{"compound": "TiFe2O6", "space_group": "P312, trigonal", "system": "element: Fe", "method": "r²SCAN, calibrated", "δIS(⁵⁷Fe) [mm/s]": 0.15}
{"compound": "Fe3O5H2", "space_group": "P2_1/m, monoclinic", "system": "element: Fe", "method": "r²SCAN, calibrated", "δIS(⁵⁷Fe) [mm/s]": 0.65}